DFT results

Task: estimate the PBEsol result for the Cu_Ta defect in A15 Ta3Au [Pm-3n] (1/24 substitution).
Answer: DOS within ~0.4 eV of E_F 0.966 states/eV per atom

Task: estimate the r2SCAN-L result for Ba2SrCaSe2S2 [P2/m] (remark: doubtful: it includes the strain energy of another functional's geometry).
Answer: ΔE_mix vs. P2/m Ba2SrCaSe4 and P2/m Ba2SrCaS4 8.478 meV/atom

Q: What does optB88-vdW give for Ta3RuSe8 [Cm]?
A: The DOS within ~0.4 eV of E_F is 0.457 states/eV per atom.

Task: estimate the HSE06 result for the (100) facet of BaCoAuP [P4/nmm] (film 3.8 angstroms in thickness).
Answer: electron work function 4.1 eV

Task: estimate the vdW-DF-cx result for the In_Ca defect in CaScAuSe3 [P2_1/m] (1/4 substitution) (remark: doubtful: it includes the strain energy of another functional's geometry).
Answer: substitution energy E_sub 3.8 eV

Q: What does GW (G0W0@r2SCAN) give for the Se_O defect (site 4 of 4) in NaFeSO4F [P-1] (1/16 substitution)?
A: The theoretical widest gap in the density of states around E_F is 4.420 eV and the theoretical HOMO-LUMO gap is 4.420 eV.

Q: What does PBEsol give for the (11-20) facet of Ti3NiS6 [R-3] (film 5.8 angstroms in thickness)?
A: The surface formation energy is 0.8 J/m².

Task: estimate the r2SCAN+SOC result for the (100) surface of PdZrSb2 [P4/nmm] (4.2 Å film).
Answer: electron work function 4.2 eV